Calculated properties

gas-phase dissociation Hf(NMe2)3(NSi2H6) → Hf(NMe2)2(NSi2H6) + NMe2
functional: PBE0-D3(BJ)//ωB97X-D3(BJ)
remark: not checked against measurements
energy required to break the bond at T = 0 K: 3.99 eV

the gas-phase dissociation Ru(CO)(tBu-dad) → Ru(tBu-dad) + CO, tBu-dad: 1,4-di-tert-butyl-1,4-diazabutadiene
functional: ωB97M-V//ωB97X-D3(BJ)
remark: not checked against measurements; far from the other functionals; a ground state's spin is unsure
energy required to break the bond at T = 0 K: 2.05 eV

gas-phase dissociation Ti(GeH3)(NMe2)3 → Ti(GeH3)(NMe2)2 + NMe2
functional: PBE0-D3(BJ)//ωB97X-D3(BJ)
remark: not checked against measurements
energy required to break the bond at T = 0 K: 3.45 eV

the gas-phase dissociation HfF4(CO) → HfF3(CO) + F
functional: CCSD(T)//ωB97X-D3(BJ)
remark: not checked against measurements
energy required to break the bond at T = 0 K: 6.76 eV

gas-phase dissociation W(CO)5(py) → W(CO)4(py) + CO, py: pyridine
functional: ωB97M-V//ωB97X-D3(BJ)
remark: not checked against measurements
energy required to break the bond at T = 0 K: 1.71 eV

the gas-phase dissociation Pt(CO)3(PMe3) → Pt(CO)2(PMe3) + CO
functional: r²SCAN-D4//ωB97X-D3(BJ)
remark: not checked against measurements
energy required to break the bond at T = 0 K: 1.01 eV

gas-phase dissociation ScH(NMe2)2 → Sc(NMe2)2 + H
functional: B2GP-PLYP-D3(BJ)//ωB97X-D3(BJ)
remark: not checked against measurements
energy required to break the bond at T = 0 K: 3.13 eV

gas-phase dissociation CoCp(NMe3) → CoCp + NMe3
functional: ωB97M-V//ωB97X-D3(BJ)
remark: not checked against measurements
energy required to break the bond at T = 0 K: 1.37 eV

gas-phase dissociation Cu(nacnac)(PF3) → Cu(nacnac) + PF3, nacnac: N,N'-dimethyl-2,4-pentanediiminato
functional: ωB97M-V//ωB97X-D3(BJ)
remark: not checked against measurements
energy required to break the bond at T = 0 K: 1.18 eV

the gas-phase dissociation NiCl2(NHMe2) → NiCl2 + HNMe2
functional: CCSD(T)//ωB97X-D3(BJ)
remark: not checked against measurements
energy required to break the bond at T = 0 K: 1.57 eV

gas-phase dissociation NiH(iPr-amd) → Ni(iPr-amd) + H, iPr-amd: N,N'-diisopropylacetamidinato
functional: r²SCAN-D4//ωB97X-D3(BJ)
remark: not checked against measurements
energy required to break the bond at T = 0 K: 2.82 eV

gas-phase dissociation WO2(NEt2)2 → WO(NEt2)2 + O
functional: r²SCAN-D4//ωB97X-D3(BJ)
remark: not checked against measurements
energy required to break the bond at T = 0 K: 7.47 eV

gas-phase dissociation Cu(acac)(PMe3) → Cu(PMe3) + acac, acac: acetylacetonato
functional: B2GP-PLYP-D3(BJ)//ωB97X-D3(BJ)
remark: not checked against measurements
energy required to break the bond at T = 0 K: 4.58 eV

gas-phase dissociation Si(nBu)Cl3 → SiCl3 + nBu
functional: CCSD(T)//ωB97X-D3(BJ)
remark: not checked against measurements
energy required to break the bond at T = 0 K: 3.96 eV

gas-phase dissociation SnCl3(hfac) → SnCl2(hfac) + Cl, hfac: hexafluoroacetylacetonato
functional: PBE0-D3(BJ)//ωB97X-D3(BJ)
remark: not checked against measurements
energy required to break the bond at T = 0 K: 3.33 eV

gas-phase dissociation MnEt(CO)5 → Mn(CO)5 + C2H5
functional: r²SCAN-D4//ωB97X-D3(BJ)
remark: not checked against measurements
energy required to break the bond at T = 0 K: 1.57 eV